crystal & symmetry & case & theory & remark & formation energy from the elements [eV per atom] \\
\hline
Pt$_{2}$GeSi & Pmc2$_{1}$, No. 26 & - & TPSS & - & -0.54 \\
PdTeSe & P3m1, No. 156 & - & DFT-PBEsol & - & -0.36 \\
SnPbSeS & P4/mmm, No. 123 & - & SevenNet-l3i5 (machine-learned potential) & - & -0.48 \\
tungsten disulfide & - & isolated sheet & DFT (LDA) & - & -1.01 \\
K2TlInO2Se2 & Pmm2 & 1 + 1 superlattice & PBE+D3(BJ) & - & -0.91 \\
HfZrSiGeO$_{8}$ & P2, No. 3 & superlattice period 2 + 2 & DFT-PBEsol & - & -2.97 \\
K2Cd2PSb & P3m1 & - & DFT-PBE & - & -0.29 \\
Pb$_{2}$CSn & P6$_{3}$mc, No. 186 & - & TPSS & doubtful: it includes the strain energy of another functional's geometry & 0.83 \\
MnCoAs$_{2}$P$_{2}$ & P2/m, No. 10 & superlattice period 1 + 1 & DFT-PBEsol & - & -0.42 \\
Ta$_{3}$Ti$_{3}$BSi$_{2}$ & P$\bar{6}$2m, No. 189 & superlattice period 1 + 1 & PET-OMAD-S (machine-learned potential) & - & -0.64 \\
HfTiN2 & P-3m1 & - & DFT-PBE & - & -1.43 \\
Na$_{2}$BiSbS$_{3}$Te & Cm, No. 8 & superlattice period 2 + 2 & PET-OMat-S (machine-learned potential) & - & -0.63 \\
Li2SrNb2O7 & I4/mmm & - & SevenNet-l3i5 (machine-learned potential) & - & -2.61 \\
HfTaN$_{2}$ & P$\bar{6}$m2, No. 187 & - & DFT-PBE & - & -1.38 \\
thallium lead iodide & Cmcm, No. 63 & - & MACE-MPA-0 (machine-learned potential) & - & -0.82 \\
In$_{2}$Al$_{2}$PNSb$_{2}$ & P3m1, No. 156 & superlattice period 1 + 1 & SevenNet-0 (machine-learned potential) & - & -0.09 \\
HfTiNb$_{2}$C$_{2}$N$_{2}$ & P3m1, No. 156 & superlattice period 1 + 1 & r2SCAN+rVV10 & - & -1.26 \\
A15 InNb$_{3}$ & - & - & DFT-PBE & doubtful: it includes the strain energy of another functional's geometry & 0.04 \\
Mg$_{3}$SSe$_{2}$ & I$\bar{4}$m2, No. 119 & - & WC & doubtful: it includes the strain energy of another functional's geometry & -1.30 \\
In$_{3}$PSb$_{2}$ & P3m1, No. 156 & - & WC & - & -0.07 \\
gallium(II) sulfide & - & isolated sheet & SCAN & doubtful: it includes the strain energy of another functional's geometry & -0.75 \\
NaLiTaNbO$_{6}$ & R3, No. 146 & superlattice period 2 + 2 & DFT (r2SCAN) & - & -2.87 \\
NbWMo$_{2}$C$_{2}$Si$_{2}$ & P3m1, No. 156 & superlattice period 1 + 1 & r2SCAN+rVV10 & doubtful: it includes the strain energy of another functional's geometry & -0.13 \\
Nb$_{4}$AsP$_{3}$ & Cm, No. 8 & - & MACE-MPA-0 (machine-learned potential) & - & -0.89 \\